DFT results

4H-copper by PW91 -> calculated E_gap 0.00 eV; vs observed: Cu (Fm-3m): band gap 0 eV (a metal, no gap)